According to PET-OMat-S (machine-learned potential), Ac2SeSBr2 in #115 has an energy of mixing from AcSBr and AcSeBr in the P4/nmm structure of 11.50 meV/atom.